Calculated properties

hybrid DFT (HSE06) gives Ca2RhF8(001) (#12) (12.7 Å film) an ionization potential of 7.8 eV.